DFT results

Compound, Symmetry, Case, Method, Remark, Result
diamond cubic Si, Fd-3m, "N on Si's site next to interstitial Ni, net spin 1 μB at charge 0 and 0 μB at charge -1", r2SCAN meta-GGA, this method missed its lab check, (-/0) CTL above the VBM 0.31 eV; (-/0) CTL below the CBM 0.47 eV
monoclinic hafnia, -, "tin-tantalum pair (SnHf–TaHf), M_tot = 1 μ_B at q = 0, M_tot = 0 μ_B at q = -1", HISS, one charge is never the lowest (negative U); this method missed its lab check, (-/0) CTL above the VBM 4.75 eV; (-/0) CTL below the CBM 1.83 eV
Hf_N in free-standing monolayer h-BN, -, -, HSE06 hybrid DFT, the same atoms are lower as another defect; such values missed their lab check, (0/+) CTL above the VBM 1.39 eV; vacuum-aligned ε(+1/0) -5.18 eV; (-/0) CTL above the VBM 3.94 eV; vacuum-aligned ε(0/-1) -2.63 eV
cubic Y2O3, Ia-3, "F on O's site next to Hf on Y's site, in its lowest form at each charge", HSE06 hybrid DFT, not checked against measurements, (-/0) CTL above the VBM 5.41 eV; rate of change with pressure of ET − EV for the (0/-1) level 35 meV/GPa; d[EC − ε(0/-1)]/dP -6 meV/GPa
Rh interstitial in a-Al2SiO5, -, "lowest-energy site per supercell, averaged over supercells", PBEsol on r2SCAN geometries, not checked against measurements; a learned potential made the glass; this method may prefer other sites, (+/2+) CTL above the VBM 1.13 eV; (0/+) CTL above the VBM 2.07 eV
cubic scandia, -, "ruthenium at the scandium position (RuSc), Wyckoff 8a site, 6-fold coordinated by O, mean neighbour distance 2.12 Å", r2SCAN with HSE06 band edges, not converged with the cell's size; less sure for a partly filled d or f shell; a charge may not be stable; an unsure finite-size correction; the carriers may be the host's own; the host's gap may be too narrow, (3+/4+) CTL above the VBM 0.02 eV; (3+/4+) CTL below the CBM 5.67 eV
zinc-blende ZnS, F-43m, Bi on Zn's site, HSE06 hybrid DFT, "spin-orbit coupling matters here, and is left out; the host's gap may be too narrow", (0/+) CTL above the VBM 2.45 eV; (0/+) CTL below the CBM 0.93 eV; (-/0) CTL above the VBM 3.07 eV; (-/0) CTL below the CBM 0.31 eV
InAl3P4, "P-43m, No. 215", "tantalum at the aluminum position (TaAl), chemically ordered alloy", HSE06 hybrid DFT, "spin-orbit coupling matters here, and is left out; less sure for a partly filled d or f shell; the host's gap may be too narrow", (+/2+) CTL above the VBM 0.58 eV; (+/2+) CTL below the CBM 1.82 eV; (0/+) CTL above the VBM 1.33 eV; (0/+) CTL below the CBM 1.08 eV
an extra Y atom in organosilicate glass (SiCOH) with one methyl group to each Si, -, mean over cells' lowest sites, DD-PBE0 on r2SCAN geometries, not checked against measurements; the glass is a bond-switching model, (+/2+) CTL above the VBM 3.57 eV; (0/+) CTL above the VBM 6.99 eV
beta-Ga2O3, C2/m, "Ca on Ga's site next to a vacancy of O, on the O site with 3 Ga neighbours at a mean 1.91 Å and the Ga site with 6 O neighbours at a mean 2.00 Å, net spin 0 μB at charge +1 and 1 μB at charge 0", DD-r2SCAN, one charge is never the lowest (negative U), (0/+) CTL above the VBM 4.13 eV; (0/+) CTL below the CBM 1.41 eV
isolated Sn adatom on an unsupported 1T-PtSe2 monolayer, -, -, dielectric-dependent range-separated hybrid r2SCAN, such values missed their lab check, (-/0) CTL above the VBM 2.14 eV; (-/0) CTL below the CBM 0.33 eV; vacuum-aligned ε(0/-1) -4.30 eV
Al4Sb3As, "P-43m, No. 215", "oxygen at the arsenic position (OAs), chemically ordered alloy", HSE06 hybrid DFT, "spin-orbit coupling matters here, and is left out; this method missed its lab check", (-/+) CTL above the VBM 0.79 eV; (-/+) CTL below the CBM 0.64 eV